Simulation summary

| Formula | Symmetry | System | Theory | Remark | Result |
|---|---|---|---|---|---|
| trigonal Zn2BeSe2Te | P3m1, no. 156 | +2.25% equibiaxial strain in (10-10), other strain components zero | TM | - | direction-averaged hole mass mh (harmonic mean) 0.326 m_e |
| orthorhombic LaSeCl | Pmmn, no. 59 | - | LMBJ | - | direction-averaged hole mass mh (harmonic mean) 0.816 m_e |
| KAlTe2 | P42/m | -3% biaxial strain in the (001) plane | GGA-PBEsol | - | direction-averaged hole mass mh (harmonic mean) 0.817 m_e; strain energy per atom 4.821 meV/atom; mean in-plane normal stress in the tension-positive convention -0.504 GPa |
| trigonal ordered Mg0.5Cd0.5S | P3m1, no. 156 | +2% equibiaxial strain in (10-10), other strain components zero | r²SCAN | - | direction-averaged hole mass mh (harmonic mean) 0.595 m_e; strain energy per atom 7.711 meV/atom; mean in-plane normal stress in the tension-positive convention 2.471 GPa |
| tetragonal YSb2O4Cl | P4/mmm, no. 123 | - | BLYP+U | - | direction-averaged hole mass mh (harmonic mean) 1.014 m_e |
| monoclinic K3AsP2 | C2/c, no. 15 | - | r²SCAN | doubtful | direction-averaged hole mass mh (harmonic mean) 2.456 m_e |
| monoclinic C8H6N2S6 | P21/c, no. 14 | under 1 GPa pressure | mTASK | - | direction-averaged hole mass mh (harmonic mean) 1.152 m_e |
| monoclinic ZnNaCsS2 | C2/c, no. 15 | - | r2SCAN+D3(BJ) | - | direction-averaged hole mass mh (harmonic mean) 0.923 m_e |
| CsAgCdSe2 | I-4m2 | - | mTASK | doubtful | direction-averaged hole mass mh (harmonic mean) 0.871 m_e |
| ZnCu2SiTe3S | Pc | - | r²SCAN | - | direction-averaged hole mass mh (harmonic mean) 0.366 m_e; optical transition energy (median) 4.265 eV |
| monoclinic Ga5InP2As4 | Pm, no. 6 | (001) plane strained biaxially by -1.2% | GGA-PBEsol | - | direction-averaged hole mass mh (harmonic mean) 0.113 m_e; strain energy per atom 3.314 meV/atom; mean in-plane normal stress in the tension-positive convention -1.994 GPa |
| monoclinic PtHf2S2Se4 | Cm, no. 8 | +2% [001] uniaxial strain, lateral dimensions fixed | r2SCAN+D3(BJ) | - | direction-averaged hole mass mh (harmonic mean) 0.424 m_e; strain energy per atom 1.081 meV/atom; stress along the uniaxial loading direction (positive for tension) 0.837 GPa |
| triclinic C9H3BCl4F2N2 | P-1, no. 2 | - | r2SCAN+D3(BJ) | doubtful | direction-averaged hole mass mh (harmonic mean) 3.165 m_e |
| cubic magnesium orthogermanate | Fd-3m, no. 227 | under 5 GPa pressure | GGA-PBEsol | doubtful | direction-averaged hole mass mh (harmonic mean) 0.900 m_e |
| monoclinic Zn4Cd2S2TeSe3 | Cm, no. 8 | uniaxial [001] strain of +1% | r²SCAN | - | direction-averaged hole mass mh (harmonic mean) 0.298 m_e; strain energy per atom 0.453 meV/atom; stress along the uniaxial loading direction (positive for tension) 0.674 GPa |
| tetragonal Al2Ga5Sb7 | I-4m2, no. 119 | uniaxial [001] strain of +2.4% | r²SCAN | - | direction-averaged hole mass mh (harmonic mean) 0.092 m_e; strain energy per atom 3.265 meV/atom; stress along the uniaxial loading direction (positive for tension) 1.564 GPa |
| calcite-type indium orthoborate | - | +2% [1-100] uniaxial strain, lateral dimensions fixed | LDA | - | direction-averaged hole mass mh (harmonic mean) 1.477 m_e; strain energy per atom 4.227 meV/atom; stress along the uniaxial loading direction (positive for tension) 6.434 GPa |
| K2LaNb5O15 | P4/mbm | -1.2% biaxial strain in the (001) plane | r²SCAN | - | direction-averaged hole mass mh (harmonic mean) 2.229 m_e; strain energy per atom 4.413 meV/atom; mean in-plane normal stress in the tension-positive convention -4.441 GPa |
| CdGaSiN3 | Cc | - | GGA-PBEsol | - | direction-averaged hole mass mh (harmonic mean) 1.017 m_e; optical transition energy (median) 7.368 eV |
| trigonal Zn5HgSe2Te4 | P3m1, no. 156 | - | r²SCAN | - | direction-averaged hole mass mh (harmonic mean) 0.237 m_e |
| rhombohedral C6H12N3OP | R3m, no. 160 | under 4 GPa pressure | r2SCAN+D3(BJ) | - | direction-averaged hole mass mh (harmonic mean) 1.859 m_e |
| hexagonal PtMgO3 | P6322, no. 182 | - | TASK | - | direction-averaged hole mass mh (harmonic mean) 2.525 m_e |
| Cu2CdSiTe4 | Ama2 | +2.25% shear strain between [100] and [010] | GGA-PBEsol | doubtful: the gap is so narrow that the bands may be inverted | direction-averaged hole mass mh (harmonic mean) 0.097 m_e |
| tetragonal CdBa2O3 | I4/mmm, no. 139 | - | GGA-PBEsol | - | direction-averaged hole mass mh (harmonic mean) 0.967 m_e; modulus of rigidity (Hill average) 29.82 GPa; Hill-averaged Young's modulus 77.53 GPa; c11 109.2 GPa; c12 49.79 GPa |